1. amorphous Ta3N5 network, one N2 molecule, at one cell's lowest site, centred 2.73 Å from the nearest atom of the undisturbed glass, closest contact N to Ta 2.56 Å, at rest: r²SCAN+rVV10 (remark: a learned potential made the glass; for the intact gas, which may also react with the glass) ω_harm of the guest (highest mode, fixed host) 2440 cm^-1, 2nd highest harmonic vibrational wavenumber of the guest in the rigid glass 280 cm^-1, 3rd highest harmonic vibrational wavenumber of the guest in the rigid glass 230 cm^-1, 4th highest harmonic frequency of the guest (host atoms fixed) 200 cm^-1, 5th highest harmonic frequency of the guest (host atoms fixed) 180 cm^-1, 6th highest harmonic frequency of the guest (host atoms fixed) 100 cm^-1
2. uncoated rutile-phase GeO2(110), ordered monolayer of the phosphonic acid C6H7O3P (R-PO(OH)2 → RPO3H* + H*, R = phenyl, H* on a surface anion), 3.74 molecules per nm², 2 per cell: rev-vdW-DF2 (remark: not checked against measurements; sensitive to the slab's thickness; a proton has passed between the heads, so the equation gives their average form) energy of reaction per attached molecule starting from the unfunctionalised substrate and the gas (negative if downhill) -2.82 eV, area-normalized reaction energy with respect to the uncoated substrate and the vapor (negative values favorable) -10.5 eV/nm²
3. amorphous gallium-zinc oxide (5:1 Ga:Zn), H atom (neighbours Ga at 1.55 Å (which has 3 O); nearest O at 2.56 and 2.57 Å) at interstitial H (charge -1; as H on metal; nearest metals Ga at 1.5 Å, Ga at 2.5 Å, Ga at 2.8 Å, Ga at 2.9 Å and Ga at 2.9 Å): r²SCAN (remark: such values missed their lab check, which had only other elements; a learned potential made the glass; usually not the lowest form at this charge; includes a lasting rearrangement of the glass) nuclear quadrupole coupling constant C_Q of ²H 0.084 MHz, quadrupolar asymmetry parameter η_Q 0.05
4. diffusion of the pair of substitutional Cu and a vacancy on Ta sites along the (10-13) twin boundary in WC-type TaN: GGA-PBEsol (remark: not checked against measurements; not relaxed in its magnetic state) minimum migration barrier over directions, relative to the bulk value -0.76 eV, migration barrier in the easiest direction minus the bulk's, plus the segregation energy -3.98 eV
5. cubic Ge (Fd-3m, #227), Ge-site Au at a perfect (undissociated) screw dislocation, Burgers vector 1/2⟨110⟩, line along ⟨110⟩, core structure: glide set, reconstructed with a double period, one defect per 16.1 Å of line: dielectric-dependent r²SCAN hybrid on r²SCAN geometries (remark: the same calculation in r2SCAN missed its lab check in Si; an electronic state is unsure) defect–dislocation interaction energy at defect charge q = -1, with attraction counted as positive 1.45 eV
6. amorphous InGaZnO4 with 6.9 OH groups/nm², surface O atom (bonded to H and In, and to Al of the adsorbate; 0.7 Å above the adsorbate-free surface's top heavy atom) beside the adsorbed product of the step O-H* + O-AlCl2* → (O)2AlCl* + HCl (earlier: AlCl3 monomer binds at O-H and loses Cl as HCl), coverage 0.86 per nm²: r²SCAN on r²SCAN+rVV10 geometries (remark: one small patch, and a learned potential made the glass; the surface is metastable, as it has a lower form; the product may have lower forms) ground-state Bader charge of O -1.42 e, Bader atomic charge q(O) in the core-hole final state, hole charge counted -0.99 e
7. H-covered AlN(000-1), neutral In atom on Al's site, H on three top atoms in four, 1.00 nm² cell: ωB97M-V//r²SCAN+rVV10 (remark: r2SCAN+rVV10 missed its lab check) segregation energy, 6th atomic layer → 2nd atomic layer (negative = favourable) -0.20 eV, E(layer 4) − E(layer 6) -0.14 eV
8. amorphous SiO2 with 4.1 OH/nm², band of the rock of CH3 bonded to N (the 2nd highest in wavenumber of 3 such; one mode per cell) at the reacting site before the step O-H* + (O)2Hf(C5H5)(NMe2)* → (O)3Hf(C5H5)* + HNMe2 (earlier: HfCp(NMe2)3 binds at O-H and loses NMe2 as HNMe2, then the grafted group loses NMe2 as HNMe2 to another O-H), 1.5 nm² cell: GGA-PBEsol (remark: not checked against measurements; one small patch, and a learned potential made the glass; rough, from few k-points) total in-plane IR intensity per cell (both components added) 0.2 km/mol
9. lone strontium adatom on suspended monolayer 1H-MoSe2 with a molybdenum monovacancy: rev-vdW-DF2 on r²SCAN+rVV10 geometries (remark: not checked against measurements; leaving the opening costs more) through-sheet diffusion barrier from the deepest site 1.63 eV
10. hydroxylated (0001) slab of wurtzite ZnO (bridging OH: 5.6 nm⁻²), Sn atom (in I3Sn; bonded to 3 I, and to 2 O of the surface) of the adsorbed product of the step O-H* + SnI4 → O-SnI3* + HI, coverage 0.92 per nm²: r²SCAN+rVV10 (remark: the slab has an unscreened polarization field; the product may have lower forms) length of the shortest tin–iodine bond 2.69 Å, maximum Sn–I bond length 3.05 Å, shortest Sn–O_surf bond distance 1.90 Å, longest Sn–O(surf) bond length 2.06 Å, height h above the top non-H atom of the adsorbate-free slab 1.6 Å
11. GaN (space group P6_3mc) doped with 6.1×10²⁰ cm⁻³ of Bi replacing 1.39% of the N atoms, periodic array of neutral dopants, at the undoped r2SCAN lattice, no spin-orbit coupling: LAK on r²SCAN geometries (remark: not checked against measurements) ΔE_V on doping (host-core aligned) -0.090 eV, unfolded spectral weight of the valence band maximum 87 %, Bi character at the top of the valence band 0.8 %, doping-induced conduction band edge shift (aligned at the host cores) 0.009 eV, remaining spectral weight at the bottom of the conduction band 96 %, projection of the CBM state onto Bi 0.5 %
12. VSi2 with an amorphous structure, melt-quenched, begun with parallel moments, atoms at rest, two spin channels in parallel: PBEsol + Kubo-Greenwood (remark: this method missed its lab check on glasses; spin mixing could raise it; such Si-rich glasses come out far too low; not fully relaxed; a learned potential made the glass) residual electrical resistivity ρ_res 198 μΩ-cm
13. adsorbed RhF6 on Rh(111) with preadsorbed Al at 11.9 atoms/nm², 1.01 nm² cell: rev-vdW-DF2 (remark: it may split as it lands; the search may have missed a lower arrangement of the layer) nearest surface Al distance from adsorbate F 1.71 Å, r_max(Rh–F), adsorbate-internal bonds 2.21 Å
14. α-AlF3(01-12) at its sixfold site, reaction Al* + 3 F* + NMe3(g) → Al vacancy + AlF3(NMe3)(g) at a top Al atom (originally bonded to 6 F), 1.92 nm² cell: RPBE//r²SCAN+rVV10 (remark: not checked against measurements) overall reaction energy, normalised to the number of atoms removed 1.82 eV
15. 4H-SiC (P6_3mc, #186), P on the C site paired with a vacant C site, on the hexagonal site of C and the quasi-cubic site of C, net spin 1 μB at charge +2 and 0 μB at charge +1, in a metastable form at charge +2: r²SCAN (remark: this method missed its lab check) ε(1+/2+) − E_v 0.67 eV, E_c − ε(1+/2+) 1.93 eV
16. the reaction NH2* + O* → NH* + OH* on Sc/Si-terminated ScSi(010) (axes c < a < b): optB88-vdW//rev-vdW-DF2 (remark: the same calculation in rev-vdW-DF2 missed its lab check) reaction barrier referenced to the separately adsorbed reactants 1.17 eV
17. the gas-phase protolysis SiH2Cl2 + CH3C(O)OH → SiH2ClOC(CH3)(O) + HCl: ωB97X-D3(BJ) d(Si–O) of the new bond in the first product 1.69 Å, BO_Mayer(Si–O) of the new bond in product 1 1.10, first product's Hirshfeld charge on silicon 0.41 e, r(H–Cl) for the bond formed in the second product 1.28 Å, Mayer bond order of the second product's new hydrogen–chlorine bond 0.99
18. diamond cubic Si (Fd-3m), Zn on Si's site next to interstitial Cu, net spin 1 μB at charge 0 and 0 μB at charge -1: HSE (remark: such values missed their lab check) emission bandwidth at 0 K for electron capture by a center of charge 0 0.12 eV
19. CdTe, tellurium divacancy, charge 0: r²SCAN (remark: such values missed their lab check, which had only other elements) initial-state Cd 3d core-level binding energy shift relative to the pristine crystal for an atom 1.4 Å from the defect center -0.19 eV, initial-state Te 3d BE shift vs. the perfect crystal (avg. of 2 atoms, 3.2 Å from defect center) -0.14 eV, initial-state Cd 3d BE shift vs. the perfect crystal (avg. of 2 atoms, 3.8 Å from defect center) -0.20 eV, initial-state Cd 3d core-level binding energy shift relative to the pristine crystal for an atom 3.9 Å from the defect center -0.14 eV, initial-state Cd 3d BE shift vs. the perfect crystal (avg. of 2 atoms, 4.4 Å from defect center) 0.35 eV, initial-state Cd 3d BE shift vs. the perfect crystal (avg. of 2 atoms, 5.1 Å from defect center) -0.10 eV
20. cubic SrTiO3 (Pm-3m) with Zr on 6.25% of the Ti sites (1.0×10²¹ cm⁻³), periodic array of neutral dopants, at the undoped r2SCAN lattice, no spin-orbit coupling: r²SCAN (remark: the same calculation in HSE06 missed its lab check; forms that distort the whole host were lower) computed E_g(doped) − E_g(undoped), taken between host-like band edges 0.065 eV
21. hexagonal ZrB2 (P6/mmm, #191), interstitial C, most stable site, C next to 2 B, C taken from CH4 with release of H2: r²SCAN+rVV10 on rescaled r²SCAN geometries (remark: not checked against measurements) E_sol (no ZPE) 5.77 eV, energy of dissolution (r2SCAN ZPVE included) 5.25 eV
22. the gas-phase dissociation WCl5(NEt2)⁻ → WCl4(NEt2)⁻ + Cl: ωB97M-V//ωB97X-D3(BJ) (remark: not checked against measurements; far from the other functionals) D(0 K) 2.85 eV
23. amorphous phase of In-Ga-Zn-O with 1:2:1 cation stoichiometry, Ga atom (bonded to 5 O; 3.97 Å from the defect) at an O vacancy (charge 0; the missing O was bonded to 1 In and 2 Ga; nearest metals Ga at 1.5 Å, Ga at 1.6 Å, In at 2.3 Å, Zn at 2.9 Å and Zn at 2.9 Å): HSE06 on r²SCAN geometries (remark: such values missed their lab check; a learned potential made the glass) NQCC C_Q for Ga-71 10.7 MHz
24. β-Si3N4(0001) with 6.0 NH2 and 6.0 NH per nm², etch step (*N)2(*NH)Ti(NH2) + HF(g) → (*N)2(*NH)TiF + NH3(g) (HF replacing NH2; Ti in place of the reacting Si atom), 1.50 nm² cell: HSE06-D3(BJ)//r²SCAN+rVV10 computed gap between the highest occupied and lowest unoccupied levels of the thin slab before reaction, including surface states 4.12 eV, vacuum-aligned HOMO level of the starting slab -4.87 eV, E_LUMO (slab, before reaction, vs. vacuum) -0.75 eV, computed gap between the highest occupied and lowest unoccupied levels of the thin slab, surface states included, after the step and loss of any gaseous product 4.07 eV, highest occupied energy level of the slab relative to vacuum after the reaction step and removal of any gaseous product -5.12 eV, E_LUMO of the reacted slab (E_vac = 0, any gas product removed) -1.05 eV
25. Si0.5Ge0.5(100)-(2×1), with one F on each dimer atom, etch step (*Ge)(*GeF)(*Si)SiF + F(g) → (*Ge)(*GeF)SiF2 + *Si• (F• breaking the Si-Si back bond), at a site where one Si atom starts bonded to F at 1.59, Si at 2.36, Ge at 2.39, Ge at 2.47 Å, 1.22 nm² cell: r²SCAN+rVV10 (remark: this method missed its lab check on barriers; a barrierless path may exist; a structure isn't fully relaxed; its electronic state is in doubt; one random arrangement of the alloy; semilocal DFT tends to lower or remove radicals' barriers; the etchant has already bound at the start; the saddle covers only part of the step; the saddle may be that of another motion) barrier height for the reverse reaction 0.89 eV
26. RuAl (Pm-3m), I trapped at a vacancy of Ru, I next to 7 Ru and 7 Al, one Al atom moved from its own site to a site of Ru, including the vacancy's formation, I taken from HI with release of H2, removed Ru referred to the pure element: r²SCAN+rVV10 on rescaled r²SCAN geometries (remark: not checked against measurements) E_sol (no ZPE) 3.69 eV, energy of dissolution (r2SCAN ZPVE included) 3.72 eV
27. β-Ga2O3, interstitial O, net spin 0 μB at charge 0 and 1 μB at charge -1, in a metastable form at charge 0: HSE (remark: one charge is never the lowest (negative U); one vibration describes it poorly; such values missed their lab check) Huang–Rhys factor S for relaxation in charge state 0 from the geometry of charge state -1 79, 1D effective phonon energy ħΩ, charge 0, 0/-1 CCD 33 meV, 1D effective phonon energy ħΩ, charge -1, 0/-1 CCD 34 meV
28. reaction CO2* → CO* + O* on Si-terminated Mo3Si(110) precovered with 3.0 CO per nm², 1.35 nm² cell: harmonic transition-state theory on r²SCAN+rVV10//rev-vdW-DF2 (remark: the same calculation in rev-vdW-DF2 missed its lab check on clean surfaces' barriers) lg(k_fwd/s⁻¹) at 200 °C 8.1, lg(k_fwd/s⁻¹) at 300 °C 9.1, lg(k_fwd/s⁻¹) at 400 °C 9.9, lg(k_rev/s⁻¹) at 300 °C, site-normalised, unit coverages -1.3
29. AlOF in amorphous form, ligand transfer F* + SiHCl(CH3)2 → H* + SiFCl(CH3)2, which hands H to a top Al atom (originally bonded to 4 F and 2 O), 1.39 nm² cell: transition-state theory on ωB97M-V//r²SCAN+rVV10 (remark: r2SCAN+rVV10 missed its lab check on barriers; a lower path may exist; one site of one small amorphous model; the barrier may be largely the molecule's release from another site; the starting site has a lower form) log10 of the reaction rate per free site (s⁻¹) from the gas at 1 Torr and 150 °C -12.5, log10 of the reaction rate per free site (s⁻¹) from the gas at 1 Torr and 250 °C -10.1, log10 of the reaction rate per free site (s⁻¹) from the gas at 1 Torr and 350 °C -8.5, log10 of the unimolecular rate constant in s⁻¹ at 150 °C, adsorbed state to transition state -10.3, log10 of the unimolecular rate constant in s⁻¹ at 250 °C, adsorbed state to transition state -6.1, log10 of the unimolecular rate constant in s⁻¹ at 350 °C, adsorbed state to transition state -3.3
30. pristine Ni(111), C atom (in CO; bonded to O, and to 3 Ni of the surface) of reacted Mo(CO)6 (split into C5MoO5 (on Ni) and CO (on Ni)), coverage 1.20 per nm²: r²SCAN ΔSCF on r²SCAN+rVV10 geometries (remark: not checked against measurements; other products may be lower) C 1s core-level shift (work function of the adsorbate-free surface added) with respect to C bound to O and Mo in gaseous molybdenum hexacarbonyl -3.23 eV, initial-state part of the C 1s shift (relative to C bonded to O and Mo in gaseous hexacarbonylmolybdenum, after adding the adsorbate-free surface's work function) -0.38 eV, final-state (screening) part of the C 1s shift (relative to C bonded to O and Mo in gaseous hexacarbonylmolybdenum, after adding the adsorbate-free surface's work function) -2.85 eV
31. Mo(NH3)(PF3)5* decomposition to Mo(NH2)(PF3)5* + H* over Mo/N-terminated β-Mo2N(001): rev-vdW-DF2 N-H separation at the saddle point for the dissociating bond 1.43 Å, magnitude of the imaginary frequency at the transition state in the rigid-slab approximation 1321 cm^-1, net Bader charge on the adsorbate in the activated complex -0.65 e, ΔZPE‡ (forward) -0.19 eV
32. an extra Sb atom in amorphous sp²-bonded BN, charge 0, mean over cells: r²SCAN+rVV10 on r²SCAN geometries (remark: not checked against measurements; the glass is a bond-switching model; the guest binds to a flaw of the glass in some cells; a lower path may be missing; the glass settles at the lowest site, which raises the barrier; may be too low, as a lower state was found) ΔE‡ for 10 Å migration from the lowest-energy site 4.35 eV